First-principles data

[r2SCAN+rVV10] bare AlN(10-10), Cl atom (in AlCl2; bonded to Al, and to Al of the surface) of reacted AlCl3 (split into AlCl2 (on Al and N) and Cl (on Al)), coverage 1.08 per nm² (remark: other products may be lower): length of the Cl–Al bond = 2.24 Å, chlorine–aluminum bond distance to the surface = 2.48 Å, z coordinate relative to the highest non-hydrogen atom of the slab without adsorbate = 2.3 Å
[r2SCAN+rVV10] uncovered (111) face of copper, Cl atom (in Al2Cl5; bonded to Al; one of 2 alike) of reacted Al2Cl6 (split into Al2Cl5 (on Cu) and Cl (on Cu)), coverage 1.14 per nm² (remark: other products may be lower): length of the Cl–Al bond = 2.17 Å, z coordinate relative to the highest non-hydrogen atom of the slab without adsorbate = 2.7 Å
[r2SCAN+rVV10] α-cristobalite SiO2(101) with 4.9 single silanols per nm², Cl atom (in AlCl3; bonded to Al; one of 6 alike) of reacted Al2Cl6 (split into 2 × AlCl3 (on O)), coverage 0.61 per nm² (remark: other products may be lower): length of the Cl–Al bond = 2.11 Å, z coordinate relative to the highest non-hydrogen atom of the slab without adsorbate = 2.5 Å
[r2SCAN+rVV10] bare α-Al2O3(0001), Cl atom (bonded to Al, and to Al of the surface; one of 3 alike) of intact adsorbed AlCl3, coverage 0.73 per nm²: length of the Cl–Al bond = 2.39 Å, chlorine–aluminum bond distance to the surface = 2.25 Å, z coordinate relative to the highest non-hydrogen atom of the slab without adsorbate = 2.4 Å
[r2SCAN+rVV10] bare TiN(100), Cl atom (bonded to Al, and to Ti of the surface; one of 3 alike) of intact adsorbed AlCl3, coverage 0.86 per nm²: length of the Cl–Al bond = 2.15 Å, chlorine–titanium bond distance to the surface = 2.87 Å, z coordinate relative to the highest non-hydrogen atom of the slab without adsorbate = 2.7 Å
[r2SCAN+rVV10] bare TiSi₂ (001) substrate (C54 phase), Cl atom (in C2H6AlCl; bonded to Al, and to Ti of the surface) of reacted AlMe2Cl (inserted into a surface bond), coverage 0.64 per nm² (remark: the thin slab distorts; the surface is metastable, as it has a lower form; other products may be lower): length of the Cl–Al bond = 2.43 Å, chlorine–titanium bond distance to the surface = 2.47 Å, z coordinate relative to the highest non-hydrogen atom of the slab without adsorbate = 2.3 Å
[r2SCAN+rVV10] RuAl(110) (clean surface), Cl atom (bonded to Al, and to Ru of the surface; one of 2 alike) of intact adsorbed AlMeCl2, coverage 1.00 per nm² (remark: at best metastable, as a reacted form is lower): length of the Cl–Al bond = 2.22 Å, chlorine–ruthenium bond distance to the surface = 2.55 Å, z coordinate relative to the highest non-hydrogen atom of the slab without adsorbate = 2.6 Å
[r2SCAN+rVV10] hydroxylated monoclinic HfO2(-111), with 2.3 terminal OH and 2.3 bridging OH per nm², Cl atom (bonded to Al, and to Hf of the surface; one of 2 alike) of intact adsorbed AlCl3, coverage 0.76 per nm²: length of the Cl–Al bond = 2.24 Å, chlorine–hafnium bond distance to the surface = 2.65 Å, z coordinate relative to the highest non-hydrogen atom of the slab without adsorbate = 0.8 Å
[r2SCAN+rVV10] clean amorphous InGaZnO₄, Cl atom (bonded to Al) of intact adsorbed AlCl3, coverage 0.86 per nm² (remark: one small patch, and a learned potential made the glass): length of the Cl–Al bond = 2.16 Å, z coordinate relative to the highest non-hydrogen atom of the slab without adsorbate = 0.9 Å
[r2SCAN+rVV10] gaseous dichloro(methyl)aluminium (AlMeCl2), Cl atom (bonded to Al; one of 2 alike), isolated molecule: length of the Cl–Al bond = 2.09 Å
[r2SCAN+rVV10] uncovered (111) face of iridium, Cl atom (bonded to Al) of intact adsorbed AlMeCl2, coverage 0.98 per nm²: length of the Cl–Al bond = 2.11 Å, z coordinate relative to the highest non-hydrogen atom of the slab without adsorbate = 3.8 Å
[r2SCAN+rVV10] bare NiSi(010), in the setting Pnma, whose b is the shortest axis, Cl atom (in AlCl2; bonded to Al) of reacted AlMeCl2 (split into AlCl2 (on Ni and Si) and CH3 (on Si)), coverage 0.89 per nm² (remark: the thin slab distorts; the surface is metastable, as it has a lower form; other products may be lower): length of the Cl–Al bond = 2.11 Å, z coordinate relative to the highest non-hydrogen atom of the slab without adsorbate = 3.5 Å